Computed values

Calculations on AlPtNi12Cu2 (I4/mmm) with HSE (remark: doubtful: it includes the strain energy of another functional's geometry) yield an energy of mixing from PtNi6Cu and AlNi6Cu in the P4/mmm structure of -44.01 meV/atom.